1. HfCu2In(110) [Fm-3m], 8.9 Å film: LDA electronic density of states near the Fermi level (within about 0.2 eV) 0.477 states/eV per atom
2. ScPtSn, slab model of the (10-10) surface, about 8 Å thick, with Ni for the outermost Pt: PBEsol electronic density of states near the Fermi level (within about 0.2 eV) 0.936 states/eV per atom